DFT results

With r2SCAN+rVV10 + transition-state theory with a kT/h prefactor, we obtain for a regular Si-O bond near the interface of nitrided SiO2 on Si(001) (0.9 Å into the amorphous SiO2 from interface 1, total charge 0, reaction: among the atoms of Si-O + H2, a step that breaks H-H and forms Si-H and O-H) (remark: one path at one site in one model; a more direct path may be much lower; a higher saddle may be missing; not checked against measurements) a log10 of the ZPE-corrected forward rate constant in s⁻¹ at 125 °C of -26.8, a log10 of the ZPE-corrected forward rate constant in s⁻¹ at 400 °C of -10.3, a log10 of the reverse-reaction rate per second with zero-point vibrational energy correction, 125 °C of 5.5 and a log10 of the reverse-reaction rate per second with zero-point vibrational energy correction, 400 °C of 8.8.
With r2SCAN + transition-state theory with a kT/h prefactor, we obtain for a near-interface dangling-bond defect on a C atom bonded to three Si atoms, in SiO2 on the polar (0001)/(000-1) surfaces of 4H-SiC (0.8 Å into the 4H-SiC from interface 2, the C face, (000-1), of 4H-SiC against SiO2, total charge 0, reaction: C-F + H2O → C-OH + HF) (remark: one path at one site in one model; an end point may not be fully relaxed; the reactants have a lower arrangement; not checked against measurements) a log10 of the ZPE-corrected forward rate constant in s⁻¹ at 125 °C of -34.7 and a log10 of the ZPE-corrected forward rate constant in s⁻¹ at 400 °C of -15.0.